Calculated properties

Formula & Symmetry & Case & Method & Remark & Result \\
\hline
silicon carbide & F$\bar{4}$3m, no. 216 & coherent twin boundary with (111) as the twin plane, rotational twin, out-of-plane strain of −3%, with the work done against the resulting stress, held constant, included & HSE06 on r2SCAN geometries & not checked against measurements & fault energy per unit area 3.6 mJ/m² \\
amorphous In-Zn-O with In:Zn = 1:1 & - & In atom (bonded to 6 O; 2.69 Å from the defect) at interstitial H (charge +1; as a hydroxyl; nearest metals In at 2.5 Å, In at 2.7 Å, In at 2.7 Å, Zn at 2.8 Å and Zn at 2.9 Å) & DFT (r2SCAN) & such values missed their lab check, which had only other elements; a learned potential made the glass; includes a lasting rearrangement of the glass; the sign means little, as η is near 1 & ¹¹⁵In quadrupolar coupling constant C_Q 152 MHz; asymmetry parameter of the nuclear quadrupole interaction 0.95 \\
gas-phase reaction Ru(acac)3 → Ru(acac)2(CH3) + CH3C(O)CHCO & - & acac: acetylacetonate & ωB97M-V//PBE0-D3(BJ) & not checked against measurements & ΔH_298K of reaction 238.2 kJ mol⁻¹ \\
amorphous SiO$_2$ with 4.1×10¹⁴ OH/cm² & - & reaction [C5H8N2]H* + RuO4 → [C5H8N2]ORuO2(OH)* at a full inhibitor layer of 1,3-dimethylimidazol-2-ylidene (bound by IMe + H* → C5H9N2*; 0.7 per nm²), 1.45 nm² periodic slab, gas held at 10 Pa & transition-state theory on optB88-vdW//r2SCAN+rVV10 & not checked against measurements; one patch of a glass that a learned potential made; the slab has a lower form; with estimated vibrations & log10 of the site-normalised net rate (s⁻¹) at 150 °C, parallel reactions not considered -5.0; log10 of the site-normalised net rate (s⁻¹) at 250 °C, parallel reactions not considered -4.0; log10 of the site-normalised net rate (s⁻¹) at 350 °C, parallel reactions not considered -3.3 \\